Task: estimate the PET-MAD (a learned potential) result for a Σ3 (110) twist grain boundary in Cu with C substituted at the loose site and S at the tight site.
Answer: segregation energy per defect -0.45 eV and excess volume 0.978 Å

Task: estimate the HSE06 + SOC result for a substitutional sulfur dopant at the a-Ti0.50(Si,Ge)0.50-on-Si0.5Ge0.5 contact (wide sample 1, atomic layer 1, Si site 1, neighbouring atoms: 2 Ge and 2 Si).
Answer: segregation energy from the bulk -2.39 eV and shift of the electron barrier -0.108 eV